Compound  Case  Functional  Remark  Ga 2p BE shift vs. the defect-free film's Ga mean (average of 15 Ga sites) [eV]  Lowest Ga 2p binding energy shift among 15 Ga sites with respect to the Ga average in the defect-free film [eV]  Highest gallium 2p binding-energy shift among the 15 sites occupied by gallium, with that element's mean in the defect-free film taken as zero [eV]  Site-averaged gallium 2p core-electron binding energy shift (ΔCEBE) for the 12 sites bonded to 3 oxygen and 1 hydrogen atoms, relative to the gallium mean in the defect-free film [eV]  Site-averaged gallium 2p core-electron binding energy shift (ΔCEBE) for the 3 sites bonded to 4 oxygen and 1 hydrogen atoms, relative to the gallium mean in the defect-free film [eV]
InGaZnO4 in a low-density amorphous state at 5.24 g/cm³  nearest metal to an H on metal at an O vacancy holding one H (charge -1; with two electrons trapped on metals)  HSE06 ΔSCF on r2SCAN geometries  not checked against measurements; a learned potential made the glass; without the cell's charged background, about 0.2 eV higher per unit of positive charge; some sites may ionize in a larger cell; some sites include a lasting rearrangement of the glass; most sites are probably less stable than at charge +1  -0.04  -0.49  0.58  0.01  -0.25